[B3LYP-D4/C-PCM with no outer waters] aqueous [Bi(H₃SiO₄)₂(H₂O)₃]⁺ ion, roughly square pyramidal, singlet, ligand bound by 2 O, protonated at O ×6; ligand, in any protonation state: silicate: shortest bond length from Bi to the ligand's O = 2.126 Å, longest bond length from Bi to the ligand's O = 2.160 Å, shortest bond length from Bi to water = 2.451 Å, longest bond length from Bi to water = 2.686 Å